Relaxed structures from a DFT study of these cases:
- N on Si's site with added H near the interface of SiO2 on Si(001) (model 2)
- N on Si's site near the interface of SiO2 on Si(001) (model 2)

They can include metastable forms and reference structures, such as a clean host or a free molecule. Learned potentials proposed many of the starting structures, and made any amorphous part.

A periodic cell (H6NO84Si166, charge +1), relaxed in r2SCAN:
257
Lattice="12.1738 0 0 0 12.1738 0 0.0833 -0.0539 29.9199" pbc="T T T"
H 12.08 8.2 0.091
Si 9.004 6.922 0.175
Si 4.076 5.243 0.637
Si 6.995 10.727 0.595
O 7.798 7.903 0.675
Si 0.881 0.405 0.863
O 8.567 5.545 0.911
H 3.486 1.215 1.146
Si 10.012 2.986 1.096
O 3.866 6.792 1.06
Si 11.101 7.738 1.089
Si 4.874 1.741 1.225
Si 12.146 4.07 1.241
O 1.999 11.417 1.159
Si 10.863 11.628 1.294
O 2.952 9.089 1.895
Si 7.282 8.81 1.962
Si 6.107 0.044 2.244
Si 8.691 4.578 2.229
Si 1.088 2.325 2.338
Si 4.706 3.754 2.353
Si 3.509 7.636 2.413
Si 9.876 1.139 2.509
Si 12.002 6.054 2.47
Si 10.943 9.63 2.485
Si 2.472 10.551 2.464
Si 6.698 4.263 3.54
Si 5.544 7.988 3.528
Si 8.99 9.164 3.647
Si 4.308 11.487 3.636
Si 7.888 0.649 3.665
Si 2.929 3.007 3.688
Si 1.753 6.666 3.704
Si 10.225 5.442 3.834
Si 0.594 10.205 3.842
Si 11.6 1.8 3.909
Si 6.088 6.113 4.911
Si 3.64 1.16 4.993
Si 7.267 2.47 5.009
Si 4.898 9.706 5.039
Si 8.451 10.975 5.042
Si 2.351 4.835 5.063
Si 9.602 7.332 5.068
Si 10.92 3.641 5.188
Si 1.189 8.417 5.185
Si 12.185 12.089 5.154
Si 4.251 5.473 6.326
Si 1.861 0.555 6.443
Si 5.45 1.82 6.372
Si 7.814 6.691 6.422
Si 3.065 9.089 6.432
Si 6.664 10.346 6.431
Si 10.297 11.519 6.43
Si 9.061 3.013 6.461
Si 0.575 4.262 6.503
Si 11.467 7.874 6.454
Si 4.845 3.653 7.734
Si 6.058 0 7.766
Si 9.69 1.161 7.8
Si 1.213 2.394 7.793
Si 8.454 4.866 7.786
Si 12.105 6.079 7.843
Si 3.651 7.265 7.77
Si 7.243 8.516 7.794
Si 10.904 9.711 7.812
Si 2.45 10.916 7.815
Si 11.543 1.77 9.135
Si 3.039 3.033 9.137
Si 1.803 6.705 9.139
Si 7.87 0.543 9.165
Si 6.647 4.245 9.15
Si 10.268 5.457 9.175
Si 5.436 7.903 9.169
Si 9.07 9.105 9.157
Si 0.581 10.327 9.155
Si 4.269 11.564 9.165
Si 3.64 1.208 10.524
Si 7.264 2.387 10.48
Si 10.911 3.6 10.472
Si 2.433 4.877 10.479
Si 6.07 6.088 10.524
Si 9.685 7.31 10.526
Si 1.195 8.515 10.533
Si 4.846 9.738 10.537
Si 12.132 12.135 10.546
Si 8.462 10.889 10.566
Si 9.092 2.963 11.828
Si 0.581 4.256 11.773
Si 1.817 0.557 11.886
Si 5.476 1.802 11.888
Si 4.254 5.483 11.88
Si 7.881 6.708 11.915
Si 11.507 7.93 11.874
Si 3.018 9.164 11.895
Si 10.283 11.526 11.92
Si 6.639 10.277 11.97
Si 1.215 2.455 13.117
Si 8.548 4.823 13.133
Si 12.128 6.063 13.134
Si 4.933 3.671 13.229
Si 3.644 7.333 13.221
Si 9.632 1.179 13.272
Si 10.903 9.718 13.314
Si 2.369 10.915 13.345
Si 6.009 12.13 13.276
Si 7.285 8.47 13.405
Si 11.577 1.802 14.444
Si 1.746 6.757 14.443
Si 3.065 3.019 14.459
Si 10.346 5.394 14.498
Si 6.8 4.318 14.582
Si 7.755 0.605 14.689
Si 0.511 10.332 14.746
Si 4.229 11.481 14.695
Si 5.362 7.845 14.843
Si 9.125 9.158 14.782
Si 2.568 4.95 15.666
Si 3.492 1.187 15.848
Si 11.024 3.567 15.842
Si 9.631 7.122 15.912
Si 12.073 0.111 15.968
Si 7.33 2.569 16.012
Si 1.078 8.406 16.029
Si 6.678 6.114 16.156
Si 4.848 9.724 16.213
Si 8.461 11.049 16.151
O 8.166 6.628 16.584
Si 4.076 6.423 16.687
Si 0.755 4.335 16.972
O 6.098 2.754 17.113
Si 10.084 0.276 17.206
Si 9.362 2.552 17.212
Si 1.714 0.733 17.307
Si 11.599 7.141 17.27
Si 3.091 8.501 17.278
N 5.595 6.121 17.513
Si 4.682 2.107 17.582
O 0.159 5.724 17.595
Si 6.715 10.332 17.591
H 2.182 11.726 18.088
O 3.569 3.138 18.243
Si 1.928 2.875 18.391
O 10.917 10.042 18.643
O 5.035 1.035 18.731
O 9.046 3.117 18.726
O 5.689 5.43 18.778
O 11.254 7.512 18.801
O 2.88 8.586 18.897
Si 5.885 11.897 19.124
Si 10.758 11.556 19.222
O 8.943 8.495 19.51
Si 10.531 8.74 19.516
Si 7.399 9.007 19.521
O 6.445 7.735 19.782
O 1.484 3.209 19.926
O 4.821 10.965 19.91
O 12.182 11.993 19.873
O 7.108 0.233 20.052
Si 5.636 6.4 20.149
Si 9.432 3.075 20.299
O 11.05 3.108 20.334
Si 3.007 8.089 20.445
O 9.592 11.469 20.362
O 4.104 6.87 20.513
H 7.246 9.883 20.698
O 2.5 11.867 20.836
Si 8.414 0.223 21.002
Si 0.328 2.976 21.046
O 1.536 7.688 20.979
O 11.234 8.902 20.951
O 8.986 1.726 21.05
O 8.653 4.271 21.065
Si 0.946 0.016 21.194
Si 3.794 10.921 21.151
O 6.35 5.549 21.339
O 3.428 9.361 21.344
O 0.664 1.529 21.683
Si 0.13 7.972 21.747
O 11.599 6.528 21.868
Si 7.424 4.564 22.1
O 0.329 4.047 22.234
H 8.082 11.926 22.345
O 0.562 11.2 22.377
O 4.591 11.387 22.459
O 6.667 3.193 22.552
Si 11.949 5.383 22.944
O 0.294 8.749 23.164
O 8.073 5.162 23.477
O 4.951 1.487 23.629
Si 12.215 10.296 23.592
O 0.971 5.958 23.842
O 10.655 10.683 23.813
Si 6.091 2.573 23.948
O 10.664 5.194 23.869
Si 4.592 12.115 23.893
Si 9.274 4.761 24.522
O 3.118 11.951 24.532
O 9.418 3.156 24.701
O 7.242 1.818 24.817
O 5.427 3.772 24.791
O 8.158 10.575 24.82
O 3.144 5.196 24.923
O 5.495 6.379 24.881
O 0.899 10.602 24.937
O 5.683 11.463 24.877
O 6.201 8.898 25.004
Si 9.675 11.063 25.046
O 9.59 0.512 25.201
Si 1.583 5.436 25.225
Si 8.747 1.883 25.427
Si 4.671 5.065 25.359
Si 6.697 10.364 25.461
O 0.881 4.008 25.611
Si 2.331 11.02 25.584
Si 5.917 7.579 25.878
O 9.075 5.484 25.965
O 3.205 9.714 25.966
O 1.318 6.614 26.304
O 10.271 10.189 26.264
O 2.847 2.522 26.482
O 7.241 7.203 26.725
O 0.387 1.572 26.849
Si 1.307 2.932 26.757
O 4.717 7.843 26.93
O 8.711 2.186 27.014
O 4.704 5.048 26.977
O 2.114 11.8 26.98
O 6.712 10.444 27.096
H 3.532 2.547 27.158
Si 8.184 5.995 27.226
Si 3.656 8.977 27.347
O 11.975 8.502 27.529
Si 11.088 9.876 27.609
Si 0.833 0.259 27.726
O 7.254 4.746 27.707
Si 1.049 7.435 27.672
O 11.958 11.217 27.9
O 5.373 2.852 28.052
O 1.105 3.708 28.145
Si 5.709 4.447 28.073
O 2.363 8.313 28.052
O 5.487 0.236 28.292
O 4.407 10.001 28.365
Si 5.82 10.812 28.426
O 9.231 0.131 28.52
Si 8.826 1.701 28.537
O 9.058 6.558 28.483
O 0.833 6.278 28.804
O 9.963 9.773 28.798
Si 5.821 1.637 29.041
O 1.186 0.784 29.221
O 7.41 1.815 29.304
Si 1.248 4.777 29.324
O 9.832 2.626 29.404
O 5.404 5.109 29.511
Si 9.348 11.081 29.614
O 2.815 4.724 29.783

A periodic cell (H6NO84Si166, charge +3), relaxed in r2SCAN:
257
Lattice="12.1738 0 0 0 12.1738 0 0.0833 -0.0539 29.9199" pbc="T T T"
H 12.107 8.2 0.084
Si 9.035 6.91 0.182
Si 4.103 5.24 0.636
Si 6.999 10.72 0.56
O 7.829 7.878 0.706
Si 0.899 0.4 0.838
O 8.606 5.519 0.901
H 3.492 1.214 1.143
Si 10.051 2.977 1.095
O 3.887 6.788 1.071
Si 11.128 7.73 1.077
Si 4.883 1.735 1.204
Si 0.009 4.064 1.21
O 2.006 11.406 1.159
Si 10.877 11.621 1.284
Si 7.29 8.818 1.942
O 2.954 9.078 1.917
Si 6.119 0.033 2.216
Si 8.717 4.566 2.226
Si 1.113 2.319 2.315
Si 4.728 3.743 2.344
Si 12.034 6.043 2.446
Si 3.529 7.63 2.412
Si 9.885 1.119 2.504
Si 10.944 9.613 2.47
Si 2.481 10.547 2.459
Si 6.716 4.253 3.529
Si 5.568 7.981 3.546
Si 4.332 11.484 3.631
Si 7.895 0.641 3.656
Si 2.953 2.993 3.67
Si 1.762 6.642 3.708
Si 8.991 9.162 3.659
Si 10.257 5.439 3.82
Si 0.585 10.206 3.842
Si 11.62 1.807 3.883
Si 6.109 6.098 4.905
Si 3.657 1.149 4.983
Si 7.279 2.464 4.999
Si 4.904 9.697 5.032
Si 8.453 10.972 5.038
Si 2.382 4.81 5.053
Si 9.616 7.317 5.05
Si 12.182 12.085 5.138
Si 10.948 3.643 5.17
Si 1.2 8.399 5.162
Si 4.263 5.465 6.322
Si 1.871 0.559 6.421
Si 5.464 1.818 6.363
Si 9.08 3.023 6.433
Si 7.821 6.686 6.424
Si 11.466 7.872 6.446
Si 3.058 9.083 6.428
Si 6.67 10.35 6.436
Si 10.305 11.526 6.426
Si 0.595 4.256 6.489
Si 4.857 3.643 7.727
Si 6.06 0 7.762
Si 9.709 1.183 7.772
Si 1.231 2.383 7.779
Si 8.475 4.858 7.774
Si 12.129 6.07 7.818
Si 3.656 7.25 7.761
Si 7.252 8.512 7.786
Si 10.913 9.709 7.795
Si 2.434 10.904 7.795
Si 7.899 0.574 9.127
Si 11.563 1.769 9.12
Si 3.043 3.031 9.126
Si 6.651 4.244 9.139
Si 1.796 6.708 9.129
Si 9.08 9.114 9.142
Si 4.257 11.562 9.138
Si 10.283 5.457 9.153
Si 5.429 7.907 9.156
Si 0.579 10.331 9.154
Si 10.931 3.595 10.448
Si 3.626 1.186 10.502
Si 7.264 2.383 10.466
Si 2.427 4.87 10.464
Si 6.081 6.089 10.502
Si 9.709 7.306 10.494
Si 1.188 8.51 10.524
Si 4.839 9.74 10.518
Si 8.499 10.933 10.511
Si 12.133 12.134 10.551
Si 9.104 2.96 11.797
Si 0.573 4.26 11.779
Si 4.236 5.491 11.844
Si 1.822 0.553 11.893
Si 5.457 1.774 11.858
Si 7.894 6.734 11.867
Si 11.506 7.932 11.873
Si 3.002 9.164 11.874
Si 6.677 10.355 11.864
Si 10.298 11.519 11.932
Si 1.199 2.449 13.124
Si 8.56 4.832 13.069
Si 12.121 6.065 13.147
Si 4.899 3.644 13.155
Si 3.67 7.342 13.195
Si 9.607 1.172 13.265
Si 7.345 8.588 13.256
Si 10.929 9.7 13.346
Si 5.998 12.113 13.267
Si 2.362 10.893 13.35
Si 11.555 1.777 14.44
Si 6.769 4.29 14.441
Si 1.768 6.761 14.435
Si 3.064 3.009 14.461
Si 10.309 5.396 14.503
Si 5.508 7.976 14.567
Si 7.724 0.609 14.696
Si 4.222 11.424 14.698
Si 9.11 9.164 14.76
Si 0.544 10.289 14.791
Si 2.528 4.953 15.656
Si 3.464 1.139 15.826
Si 10.995 3.546 15.825
Si 6.453 6.186 15.773
Si 9.454 7.091 15.911
Si 12.028 0.078 15.973
Si 7.277 2.611 15.972
Si 1.086 8.303 16.096
Si 4.869 9.599 16.183
Si 8.427 11.034 16.155
O 7.921 6.617 16.449
Si 4.352 5.962 16.887
O 5.998 2.848 17.014
Si 0.723 4.312 16.983
Si 10.034 0.277 17.224
Si 9.302 2.574 17.205
Si 1.678 0.703 17.285
Si 11.48 7.091 17.284
Si 3.178 8.302 17.363
Si 4.663 2.078 17.546
O 12.22 5.673 17.587
Si 6.688 10.258 17.596
H 2.166 11.694 18.053
O 3.528 3.044 18.255
Si 1.882 2.825 18.399
N 4.075 5.74 18.566
O 5.157 1.042 18.66
O 8.977 3.19 18.694
O 10.791 10.019 18.662
O 11.178 7.493 18.812
O 3.029 8.523 18.964
Si 5.874 11.85 19.114
Si 10.71 11.539 19.242
O 5.179 5.463 19.288
O 8.851 8.421 19.537
Si 10.433 8.707 19.538
Si 7.311 8.928 19.549
O 6.344 7.651 19.804
O 12.169 11.948 19.831
O 1.41 3.116 19.926
O 4.711 11.012 19.865
O 7.085 0.126 20.078
Si 9.345 3.147 20.278
O 10.963 3.196 20.321
O 9.592 11.514 20.424
Si 5.49 6.519 20.568
Si 2.932 8.221 20.577
H 7.136 9.814 20.715
O 2.464 12.114 20.814
O 1.435 7.769 20.946
Si 8.385 0.255 21.025
O 8.883 1.784 20.988
Si 0.227 2.981 21.039
O 4.072 7.138 21.031
O 11.114 8.885 20.979
O 8.57 4.34 21.057
Si 3.704 11.099 21.125
Si 0.881 0.058 21.176
O 3.169 9.6 21.366
O 6.361 5.701 21.643
O 0.434 1.519 21.691
Si 12.22 7.991 21.762
O 11.571 6.526 21.901
O 0.321 4.054 22.214
Si 7.455 4.619 22.218
O 0.609 11.17 22.331
O 4.58 11.533 22.392
H 8.076 12.015 22.391
O 6.692 3.244 22.63
Si 11.994 5.389 22.957
O 0.24 8.757 23.177
O 8.185 5.168 23.562
Si 12.232 10.319 23.574
O 4.966 1.543 23.696
O 1.066 5.949 23.796
O 10.687 10.755 23.796
Si 4.603 -0.012 23.874
Si 6.134 2.593 24.017
O 10.773 5.192 23.966
O 3.139 11.964 24.522
Si 9.38 4.75 24.595
O 9.498 3.143 24.749
O 7.298 1.806 24.835
O 8.192 10.607 24.792
O 5.703 11.451 24.805
O 5.511 3.777 24.909
O 3.205 5.186 24.939
O 5.548 6.383 24.893
O 0.927 10.611 24.914
O 6.263 8.898 24.971
Si 9.709 11.075 25.043
Si 1.639 5.432 25.199
O 9.64 0.512 25.272
Si 4.724 5.083 25.399
Si 6.728 10.379 25.41
Si 8.794 1.881 25.459
O 0.937 4.005 25.589
Si 2.359 11.018 25.562
Si 5.984 7.595 25.866
O 3.239 9.711 25.936
O 9.172 5.466 26.036
O 10.296 10.154 26.236
O 1.347 6.608 26.277
O 2.887 2.48 26.483
Si 1.354 2.924 26.731
O 7.313 7.218 26.708
O 0.422 1.572 26.83
O 4.793 7.878 26.925
O 8.716 2.202 27.043
O 4.731 5.098 27.022
O 2.135 11.775 26.972
H 3.587 2.595 27.134
O 6.726 10.47 27.051
Si 8.237 6.01 27.238
Si 3.696 8.984 27.316
O 12.019 8.504 27.525
Si 1.093 7.433 27.64
Si 11.119 9.867 27.58
Si 0.855 0.253 27.698
O 7.294 4.778 27.736
O 11.962 11.225 27.88
O 2.413 8.301 28.024
O 5.418 2.881 28.058
O 1.154 3.704 28.123
Si 5.751 4.478 28.09
O 5.518 0.259 28.271
O 4.421 10.027 28.342
Si 5.832 10.832 28.372
O 9.246 0.127 28.526
O 9.101 6.583 28.499
Si 8.842 1.698 28.55
O 0.875 6.283 28.788
O 9.993 9.761 28.78
Si 5.85 1.652 29.029
O 1.201 0.772 29.205
O 7.435 1.808 29.339
Si 1.288 4.78 29.289
O 9.864 2.609 29.417
O 5.45 5.115 29.544
Si 9.369 11.06 29.587
O 2.844 4.723 29.787

A periodic cell (H6NO84Si166, net moment 1 μB), relaxed in r2SCAN:
257
Lattice="12.1738 0 0 0 12.1738 0 0.0833 -0.0539 29.9199" pbc="T T T"
H 12.114 8.197 0.056
Si 9.053 6.952 0.196
Si 7.019 10.754 0.552
Si 4.104 5.262 0.659
O 7.842 7.939 0.663
Si 0.932 0.417 0.819
O 8.598 5.58 0.925
H 3.524 1.239 1.131
Si 10.052 3.014 1.089
O 3.883 6.815 1.057
Si 11.153 7.761 1.084
O 2.043 11.431 1.144
Si 4.91 1.768 1.222
Si 0.015 4.098 1.218
Si 10.905 11.651 1.26
Si 7.315 8.845 1.946
O 2.991 9.109 1.886
Si 6.145 0.062 2.221
Si 8.731 4.598 2.232
Si 1.132 2.342 2.301
Si 4.738 3.771 2.364
Si 3.545 7.658 2.415
Si 9.92 1.157 2.487
Si 12.051 6.074 2.458
Si 10.991 9.659 2.465
Si 2.513 10.572 2.456
Si 6.738 4.278 3.537
Si 5.589 8.005 3.514
Si 7.931 0.662 3.643
Si 9.034 9.189 3.626
Si 4.353 11.502 3.623
Si 2.96 3.013 3.68
Si 1.796 6.681 3.7
Si 10.274 5.463 3.822
Si 0.637 10.225 3.829
Si 11.648 1.816 3.881
Si 6.132 6.129 4.903
Si 3.681 1.171 4.981
Si 7.31 2.48 4.994
Si 4.944 9.718 5.025
Si 8.496 10.993 5.026
Si 2.394 4.845 5.053
Si 9.644 7.352 5.051
Si 0.053 12.108 5.135
Si 10.974 3.661 5.163
Si 1.229 8.433 5.171
Si 4.293 5.481 6.316
Si 1.901 0.564 6.427
Si 5.492 1.83 6.359
Si 9.114 3.033 6.431
Si 7.861 6.704 6.411
Si 11.509 7.888 6.439
Si 3.111 9.092 6.413
Si 6.711 10.356 6.417
Si 10.342 11.537 6.413
Si 0.623 4.273 6.491
Si 6.104 0.01 7.749
Si 4.886 3.66 7.724
Si 9.746 1.193 7.768
Si 1.258 2.401 7.78
Si 8.502 4.871 7.77
Si 12.154 6.092 7.827
Si 3.693 7.272 7.762
Si 7.288 8.526 7.785
Si 10.947 9.725 7.795
Si 2.495 10.919 7.786
Si 7.931 0.579 9.12
Si 11.593 1.776 9.126
Si 3.077 3.035 9.128
Si 6.689 4.253 9.136
Si 1.847 6.714 9.137
Si 9.12 9.109 9.144
Si 0.634 10.328 9.127
Si 4.307 11.563 9.138
Si 10.325 5.454 9.153
Si 5.479 7.909 9.159
Si 3.678 1.196 10.504
Si 7.294 2.39 10.465
Si 10.957 3.601 10.467
Si 2.462 4.874 10.472
Si 6.114 6.092 10.514
Si 9.739 7.295 10.504
Si 1.243 8.534 10.528
Si 4.887 9.751 10.519
Si 8.536 10.94 10.504
Si 0.031 12.131 10.52
Si 9.123 2.963 11.805
Si 0.619 4.244 11.792
Si 1.869 0.555 11.888
Si 5.498 1.79 11.872
Si 4.282 5.482 11.856
Si 7.938 6.71 11.892
Si 11.562 7.905 11.861
Si 3.061 9.184 11.9
Si 6.716 10.362 11.874
Si 10.375 11.492 11.88
Si 1.267 2.438 13.138
Si 8.543 4.796 13.138
Si 9.707 1.145 13.19
Si 4.924 3.644 13.197
Si 12.175 6.055 13.157
Si 3.701 7.34 13.192
Si 7.381 8.59 13.253
Si 10.976 9.68 13.311
Si 6.036 12.132 13.279
Si 2.429 10.941 13.383
Si 11.601 1.775 14.417
Si 3.091 3.036 14.513
Si 10.349 5.384 14.498
Si 1.831 6.718 14.459
Si 5.546 7.97 14.549
Si 7.869 0.545 14.601
Si 6.75 4.266 14.564
Si 9.166 9.151 14.751
Si 0.579 10.253 14.758
Si 4.27 11.525 14.782
Si 2.675 4.979 15.746
Si 11.114 3.566 15.811
Si 6.446 6.22 15.838
Si 12.016 0.03 15.906
Si 7.472 2.468 15.858
Si 9.494 7.08 15.9
Si 3.55 1.272 15.989
Si 1.155 8.303 16.075
Si 4.854 9.604 16.131
Si 8.474 11.019 16.151
O 7.956 6.649 16.457
Si 0.825 4.348 17.038
Si 4.391 6.047 17.063
Si 10.059 0.307 17.222
Si 1.617 0.668 17.225
Si 9.408 2.637 17.162
Si 11.529 7.114 17.26
Si 3.247 8.23 17.326
Si 6.672 10.225 17.541
O 0.092 5.702 17.645
O 5.162 3.758 17.769
Si 4.485 2.234 17.939
H 2.091 11.685 18.041
N 4.397 4.819 18.418
Si 1.6 2.647 18.518
O 5.601 1.248 18.596
O 9.207 3.439 18.603
O 11.184 7.624 18.757
O 3.198 2.493 18.916
O 2.973 8.556 18.914
O 10.43 10.091 18.851
Si 5.868 11.87 19.026
Si 10.598 11.635 19.308
O 6.229 7.341 19.416
Si 7.161 8.694 19.408
O 8.727 8.239 19.564
Si 10.285 8.664 19.572
O 4.475 11.296 19.629
O 5.068 4.984 19.655
O 0.795 2.894 19.906
O 12.112 11.881 19.863
Si 9.053 3.196 20.197
O 6.959 11.841 20.223
O 8.094 1.935 20.449
Si 5.402 6.377 20.44
Si 2.928 8.284 20.511
H 6.791 9.406 20.648
O 9.589 11.923 20.554
O 10.499 2.818 20.8
O 2.361 -0.019 20.881
O 4.031 7.14 20.886
Si 8.169 0.414 20.971
O 8.395 4.446 20.992
O 1.423 7.91 20.966
O 10.978 8.776 21.022
Si 3.666 11.2 21.02
Si 12.049 2.753 21.219
Si 0.783 12.134 21.23
O 3.286 9.655 21.278
O 6.291 5.867 21.706
Si 12.174 7.947 21.744
O 11.655 6.42 21.799
O 0.261 1.336 21.898
Si 7.354 4.736 22.215
O 0.134 3.906 22.295
O 0.599 10.944 22.275
O 4.602 11.649 22.252
H 8.019 0.308 22.424
O 6.612 3.357 22.666
Si 11.964 5.333 22.941
O 0.104 8.628 23.223
O 8.166 5.238 23.537
Si 12.191 10.21 23.574
O 4.949 1.571 23.705
O 1.086 5.851 23.733
Si 4.596 0.003 23.773
O 10.681 10.755 23.793
Si 6.1 2.639 24.033
O 10.743 5.316 23.978
O 3.126 11.919 24.403
Si 9.351 4.813 24.573
O 9.487 3.199 24.698
O 5.69 11.434 24.688
O 7.293 1.857 24.82
O 8.181 10.649 24.78
O 5.57 6.382 24.928
O 0.935 10.532 24.877
O 5.469 3.776 24.979
O 3.202 5.233 24.972
O 6.283 8.902 24.964
Si 9.7 11.114 25.027
O 9.637 0.558 25.214
Si 1.622 5.433 25.182
Si 8.799 1.932 25.426
Si 4.714 5.108 25.446
Si 6.709 10.404 25.375
Si 2.365 11.002 25.489
O 0.937 4.008 25.599
Si 6 7.615 25.88
O 3.276 9.726 25.89
O 9.138 5.489 26.032
O 1.282 6.641 26.21
O 10.286 10.208 26.231
O 2.897 2.5 26.49
Si 1.362 2.935 26.747
O 7.322 7.256 26.737
O 0.433 1.582 26.823
O 4.801 7.906 26.924
O 2.141 11.794 26.878
O 8.755 2.244 27.01
O 6.675 10.53 27.008
H 3.598 2.609 27.143
O 4.711 5.139 27.065
Si 8.235 6.032 27.26
Si 3.697 9.013 27.293
O 11.993 8.516 27.491
Si 1.07 7.449 27.598
Si 11.112 9.894 27.571
Si 0.888 0.255 27.671
O 7.279 4.804 27.737
O 11.999 11.225 27.85
O 2.393 8.325 27.954
O 5.403 2.908 28.062
O 1.16 3.71 28.135
Si 5.741 4.502 28.119
O 5.493 0.292 28.272
O 4.403 10.059 28.322
Si 5.822 10.866 28.374
O 9.268 0.166 28.495
Si 8.862 1.735 28.526
O 9.119 6.589 28.507
O 0.892 6.29 28.736
O 9.992 9.802 28.764
Si 5.848 1.679 29.038
O 1.265 0.757 29.169
O 7.441 1.839 29.285
Si 1.296 4.8 29.297
O 9.864 2.658 29.396
O 5.463 5.131 29.573
Si 9.38 11.109 29.586
O 2.861 4.747 29.767
